Simulation summary

With r2SCAN+rVV10, we obtain for the reaction MoCl5 → MoCl4* + Cl* at a full inhibitor layer of pyridine (bound by pyridine → C5H4N* + ½ H2; 5.2 per nm²) on bare cubic TaN(100), distorted (1.54 nm² cell) (remark: not checked against measurements; a product has no bond to the surface, and might desorb; its electronic state is in doubt; the ideal slab's distortion is peculiar to this cell; the reference layer relaxed to a lower form) a final-state energy with products adsorbed, relative to reactants at infinite separation of -1.42 eV.